Computed values

BaFeP (space group #129); DFT-HSE06; density of states within about 0.4 eV of the Fermi level: 0.543 states/eV per atom
Ta3In2Se6 (space group #5); DFT-PBEsol; density of states within about 0.4 eV of the Fermi level: 0.317 states/eV per atom
Sc3Zn7Ga2 (space group #12), Cd at the Ga position (Cd(Ga)), site fraction 1/6; DFT-HSE06; density of states within about 0.4 eV of the Fermi level: 0.484 states/eV per atom
UCrO4 (space group #14), (001) facet, 8.0-Å-thick slab; DFT-PBEsol; magnetic moment: 0.67 μB/atom
RbTiSe2 (space group #15); HSE03 (remark: doubtful); electron effective mass: 1.57 m_e
InSiTe3 (space group P-31m), Ta substituting for In, 1 in 6; DFT-PBEsol; computed gap between filled and empty levels: 0.000 eV
MgTi2Mo, (110) film, about 9 Å thick (on the ordered crystal's own axes); DFT-r2SCAN; density of states within about 0.2 eV of the Fermi level: 1.154 states/eV per atom
Ca2CdBi2 (space group #36); MACE-MPA-0 (machine-learned potential); shear modulus (Hill average): 18.65 GPa; Young's modulus (Hill average): 47.40 GPa; Poisson's ratio (Hill average): 0.271; longitudinal speed of sound in a polycrystal: 3.023 km/s; transverse speed of sound in a polycrystal: 1.696 km/s; elastic Debye temperature: 178.4 K
chalcopyrite CdSiAs2, Se at the As position (Se(As)), site fraction 1/16; DFT-r2SCAN; substitution energy: 0.59 eV
ordered Cd0.5Hg0.5Se (space group #8), (010) facet, 10.8-Å-thick slab; mBEEF; electron affinity: 4.79 eV
K4NaLiB2P4 (space group Cm); DFT-PBEsol; formation energy: -0.38 eV/atom
Sc2ZrN2 (space group #166), (11-20) facet, 9.6-Å-thick slab; DFT-r2SCAN; mean distance to the nearest neighbour: 2.146 Å; distance between the film's outermost nuclei: 8.133 Å; shortest distance between two atoms: 2.015 Å
ZrTi2Al5 (space group #139), Si at the Al position (Si(Al)) (next to 8 Al and 4 Zr), site fraction 1/25; DFT-PBEsol; density of states within about 0.4 eV of the Fermi level: 0.529 states/eV per atom
La2ZnCrO6 (space group #148), Sb at the Zn position (Sb(Zn)), site fraction 1/4; vdW-DF-cx+U; net spin moment of the cell: 11 μB; largest spin moment on one atom: 2.699 μB
NaLiSn2Br6 (space group #146), Bi at the Sn position (Bi(Sn)) (site 1 of 2), site fraction 1/6; DFT-PBEsol; net spin moment of the cell: 1 μB; largest spin moment on one atom: 0.338 μB
Mg4HfAg5 (space group #123), (101) facet, 12.5-Å-thick slab; BEEF-vdW; density of states within about 0.2 eV of the Fermi level: 0.470 states/eV per atom